Calculated properties

Calculations on MnSeO3·H2O (Ama2) with r2SCAN+U yield a calculated density of 3.43 g/cm^3.

Calculations on Na4BaO3 (P3m1) with r2SCAN meta-GGA yield a calculated density of 3.40 g/cm^3, a ΔE vs. competing phases of 99 meV/atom and a cohesive energy of the solid of 3.47 eV atom⁻¹.

Calculations on Au1 Cl6 Cu1 Rb2 (C2/m) with HSEsol yield a net magnetic moment μ of 0.00 μ_B/atom.

Calculations on As1 Dy1 S1 (Pnma) with DFT (PBE) yield a formation enthalpy of -1.57 eV atom⁻¹.